At the r2SCAN ΔSCF on r2SCAN+rVV10 geometries level, a surface W atom (bonded to O and 10 W, and to O of the adsorbate; 1.1 Å below the adsorbate-free surface's top heavy atom; one of 4 alike) beside reacted RuO4 (split into O2Ru (on W) and 2 × O (on W)) on p(2×1)-O/W(110) (0.5 ML, threefold hollow) (at a coverage of 0.88/nm²) (remark: its lab check passed, but had no case like this; other products may be lower) shows a binding energy of the W 4f7/2 photoemission line (zero at the Fermi level, calibrated using one measured line) of 31.76 eV, a binding energy offset of the tungsten 4f7/2 photoemission peak from the substrate's own peak of 0.37 eV, an initial-state term of ΔE_B(W 4f7/2) relative to the substrate line of 0.49 eV and a final-state component of the W 4f7/2 CLS (referenced to the substrate line) of -0.12 eV.